First-principles data

## trigonal ordered Mg0.5Zn0.5RhGa in P-3m1
r2SCAN results
mean Bader basin volume (Mg): 5.2 Å³
mean Bader basin volume (Rh): 19.7 Å³
mean Bader basin volume (Zn): 12.7 Å³
mean Bader basin volume (Ga): 14.4 Å³

## tetragonal ZnRuFeNb in I-4m2
r2SCAN results
mean Bader basin volume (Nb): 13.6 Å³
mean Bader basin volume (Fe): 12.8 Å³
mean Bader basin volume (Ru): 18.1 Å³
mean Bader basin volume (Zn): 12.2 Å³

## orthorhombic InSc in Cmcm
r2SCAN results
mean Bader basin volume (Sc): 14.4 Å³
mean Bader basin volume (In): 31.9 Å³

## tetragonal Al8Co4Sr in I4/mmm
r2SCAN results
mean Bader basin volume (Sr): 16.1 Å³
mean Bader basin volume (Co): 19.8 Å³
mean Bader basin volume (Al): 11.9 Å³

## orthorhombic Rh3Cs2S4 in Fmmm
r2SCAN+rVV10 results
mean Bader basin volume (Cs): 34.6 Å³
mean Bader basin volume (Rh): 18.4 Å³
mean Bader basin volume (S): 25.4 Å³

## monoclinic sodium octafluorotantalate in C2/c
r2SCAN results
mean Bader basin volume (Na): 8.2 Å³
mean Bader basin volume (Ta): 8.2 Å³
mean Bader basin volume (F): 14.2 Å³

## cubic IrRuHfSc in F-43m
r2SCAN results
mean Bader basin volume (Sc): 9.5 Å³
mean Bader basin volume (Hf): 12.6 Å³
mean Bader basin volume (Ru): 20.6 Å³
mean Bader basin volume (Ir): 24.2 Å³

## orthorhombic VNiFrF6 in Imma
r2SCAN+U results
mean Bader basin volume (Fr): 40.5 Å³
mean Bader basin volume (Ni): 8.7 Å³
mean Bader basin volume (V): 7.7 Å³
mean Bader basin volume (F): 14.1 Å³

## tetragonal ZnH2Cl2 in P42/mmc
r2SCAN+rVV10 results
mean Bader basin volume (Zn): 12.4 Å³
mean Bader basin volume (H): 9.0 Å³
mean Bader basin volume (Cl): 30.1 Å³

## monoclinic AgY2P2O in C2/m
r2SCAN results
mean Bader basin volume (Y): 14.2 Å³
mean Bader basin volume (Ag): 19.2 Å³
mean Bader basin volume (P): 25.3 Å³
mean Bader basin volume (O): 13.8 Å³

## Na3Ba7Pd2 in Cmmm
r2SCAN results
mean Bader basin volume (Na): 53.7 Å³
mean Bader basin volume (Ba): 51.5 Å³
mean Bader basin volume (Pd): 48.3 Å³

## monoclinic Ir2TiSr6O12 in C2/m
r2SCAN results
mean Bader basin volume (Sr): 16.3 Å³
mean Bader basin volume (Ti): 6.7 Å³
mean Bader basin volume (Ir): 11.4 Å³
mean Bader basin volume (O): 13.4 Å³

## hexagonal Ni2YSi in P63/mmc
r2SCAN results
mean Bader basin volume (Y): 15.2 Å³
mean Bader basin volume (Ni): 15.6 Å³
mean Bader basin volume (Si): 16.6 Å³

## orthorhombic CuNa2CsCl4 in Cmcm
r2SCAN+rVV10 results
mean Bader basin volume (Cs): 35.3 Å³
mean Bader basin volume (Na): 9.3 Å³
mean Bader basin volume (Cu): 14.2 Å³
mean Bader basin volume (Cl): 32.7 Å³

## orthorhombic Al4FeHf in Pmma
r2SCAN results
mean Bader basin volume (Hf): 16.6 Å³
mean Bader basin volume (Fe): 30.1 Å³
mean Bader basin volume (Al): 11.8 Å³

## CoNiZn2 in I4/mmm
r2SCAN results
mean Bader basin volume (Co): 12.0 Å³
mean Bader basin volume (Ni): 12.4 Å³
mean Bader basin volume (Zn): 11.6 Å³

## Nb5GaSi2 in I4/mcm
r2SCAN results
mean Bader basin volume (Nb): 16.0 Å³
mean Bader basin volume (Ga): 18.1 Å³
mean Bader basin volume (Si): 16.6 Å³

## K2PbPuCl8 in P2/m
r2SCAN+U results
mean Bader basin volume (K): 22.0 Å³
mean Bader basin volume (Pb): 25.7 Å³
mean Bader basin volume (Pu): 18.2 Å³
mean Bader basin volume (Cl): 37.1 Å³

## trigonal Au3Rb9O2 in P-3m1
r2SCAN results
mean Bader basin volume (Rb): 32.9 Å³
mean Bader basin volume (Au): 60.4 Å³
mean Bader basin volume (O): 19.7 Å³

## monoclinic SnMgAsP in Cc
r2SCAN+rVV10 results
mean Bader basin volume (Mg): 7.0 Å³
mean Bader basin volume (Sn): 23.5 Å³
mean Bader basin volume (As): 37.8 Å³
mean Bader basin volume (P): 35.8 Å³

## SrMoON2 in P21/c
r2SCAN results
mean Bader basin volume (Sr): 15.9 Å³
mean Bader basin volume (Mo): 9.7 Å³
mean Bader basin volume (O): 12.6 Å³
mean Bader basin volume (N): 13.8 Å³

## rhombohedral GaIn2Pd4La in R-3m
r2SCAN results
mean Bader basin volume (La): 22.9 Å³
mean Bader basin volume (Pd): 20.8 Å³
mean Bader basin volume (In): 18.5 Å³
mean Bader basin volume (Ga): 12.8 Å³

## orthorhombic MoO2Cl2·H2O in Pmn21
r2SCAN+rVV10 results
mean Bader basin volume (Mo): 9.8 Å³
mean Bader basin volume (O): 15.6 Å³
mean Bader basin volume (H): 2.2 Å³
mean Bader basin volume (Cl): 29.5 Å³

## rhombohedral Ca2SrTeO6 in R-3
r2SCAN results
mean Bader basin volume (Sr): 16.6 Å³
mean Bader basin volume (Ca): 12.8 Å³
mean Bader basin volume (Te): 8.4 Å³
mean Bader basin volume (O): 15.4 Å³